Computed values

## monoclinic In2Si2O7(010) surface [P2_1/c]
G0W0 from r²SCAN, with the vacuum from r²SCAN results
ionisation energy by G0W0: 9.59 eV
electron affinity by G0W0: 3.86 eV